Nb4CoBe (space group F-43m) was studied in r2SCAN, where its maximum local moment m$_{max}$ equals 1.17 Bohr magnetons, its μ_0M_s equals 0.17 T, its spin polarization ratio at the Fermi energy (absolute value) equals 5 % and its min(E$_{non}$-FM) − E$_{FM}$ equals 5 meV per magnetic atom. Within r2SCAN+rVV10, B1 In1 Pb1 Se4 (space group I-4) is found to have a volume per atom of 24.4 Å³/atom. Within HSE06, K2Zn(CO3)2 (space group P-4) is found to have a computed bandgap energy of 5.40 eV. Within r2SCAN, Ca1 Hf3 O8 Rb2 (space group R-3m) is found to have a magnetic moment per atom of 0.00 μ_B/atom. S2 Y1 Zr1 (space group P6$_{3}$/mmc) was studied in r2SCAN, where its magnetic moment per atom equals 0.00 μ_B/atom. Within r2SCAN, of the electrons alone, at long wavelengths, Be2 F8 K3 Na1 (space group P-3m1) is found to have an optical birefringence of 0.007 and a refractive index of 1.381. Within r2SCAN, Ac2 Cd1 Se5 Tl2 (space group P3m1) is found to have a volume per atom of 33.5 Å³/atom. lead fluorochloride (space group P-6m2) was studied in r2SCAN, where its magnetic moment per atom equals 0.00 μ_B/atom.